With r²SCAN, we obtain for La3PtSi3 [C2/m] an average Bader volume of La of 23.9 Å³, an average Bader volume of Pt of 27.1 Å³ and an average Bader volume of Si of 23.9 Å³.
Calculations on NbV3C2P2 [P3m1] with r²SCAN yield an average Bader volume of Nb of 11.7 Å³, an average Bader volume of V of 8.4 Å³, an average Bader volume of C of 11.2 Å³ and an average Bader volume of P of 17.2 Å³.
With r²SCAN+rVV10, we obtain for C13H19N5O3 [P-1] an average Bader volume of C of 8.1 Å³, an average Bader volume of H of 6.1 Å³, an average Bader volume of O of 17.9 Å³ and an average Bader volume of N of 13.4 Å³.
Calculations on Na2CeCuCl8 [P-1] with r²SCAN+U+rVV10 yield an average Bader volume of Na of 9.2 Å³, an average Bader volume of Ce of 17.7 Å³, an average Bader volume of Cu of 11.5 Å³ and an average Bader volume of Cl of 31.7 Å³.
With r²SCAN, we obtain for Ti4NbS8 [R-3m] an average Bader volume of Ti of 9.1 Å³, an average Bader volume of Nb of 12.7 Å³ and an average Bader volume of S of 23.3 Å³.
With r²SCAN, we obtain for LiBr·H2O [Cmcm] an average Bader volume of Li of 3.6 Å³, an average Bader volume of O of 17.6 Å³, an average Bader volume of H of 2.3 Å³ and an average Bader volume of Br of 37.6 Å³.
With r²SCAN+U, we obtain for wolframite-type MnMoO4 [P2/c] an average Bader volume of Mn of 9.6 Å³, an average Bader volume of Mo of 8.8 Å³ and an average Bader volume of O of 12.6 Å³.
Calculations on Rb3TlCr2O8 [P-3m1] with r²SCAN yield an average Bader volume of Rb of 26.6 Å³, an average Bader volume of Tl of 26.4 Å³, an average Bader volume of Cr of 7.3 Å³ and an average Bader volume of O of 18.1 Å³.
Calculations on YCo2AsN [Cmcm] with r²SCAN yield an average Bader volume of Y of 13.4 Å³, an average Bader volume of Co of 11.6 Å³, an average Bader volume of As of 17.7 Å³ and an average Bader volume of N of 12.3 Å³.
With r²SCAN, we obtain for Sc2Pd [Pnma] an average Bader volume of Sc of 13.0 Å³ and an average Bader volume of Pd of 35.4 Å³.
With r²SCAN, we obtain for La2MgPt4Sb3 [P-4m2] an average Bader volume of La of 22.8 Å³, an average Bader volume of Mg of 6.3 Å³, an average Bader volume of Pt of 26.4 Å³ and an average Bader volume of Sb of 21.9 Å³.
Calculations on YZrFe10 [Pmmm] with r²SCAN yield an average Bader volume of Y of 14.8 Å³, an average Bader volume of Zr of 14.9 Å³ and an average Bader volume of Fe of 14.3 Å³.
Calculations on Mg3Au2In [P4/mmm] with r²SCAN yield an average Bader volume of Mg of 6.2 Å³, an average Bader volume of Au of 31.2 Å³ and an average Bader volume of In of 34.5 Å³.
With r²SCAN, we obtain for La2AlSn2 [C2/m] an average Bader volume of La of 25.9 Å³, an average Bader volume of Al of 19.0 Å³ and an average Bader volume of Sn of 38.3 Å³.
Calculations on Pd2HfGa [P63/mmc] with r²SCAN yield an average Bader volume of Pd of 19.4 Å³, an average Bader volume of Hf of 14.0 Å³ and an average Bader volume of Ga of 14.4 Å³.
Calculations on orthorhombic Sm2TiO5 with r²SCAN yield an average Bader volume of Sm of 15.4 Å³, an average Bader volume of Ti of 7.7 Å³ and an average Bader volume of O of 15.1 Å³.